Simulation summary

compound  symmetry  case  method  result
Sr4RhAg intermetallic  -  thin film exposing the (010) face, film thickness ~14 Å, plane indexed on the ordered lattice, Ba replacing the outermost Sr atoms  HSEsol  computed band-gap energy 0.0 eV
tetragonal ScIn intermetallic  P4/mmm, #123  -  vdW-DF-cx  near-Fermi-level density of states (DOS, window half-width ≈ 0.4 eV) 0.875 states/eV per atom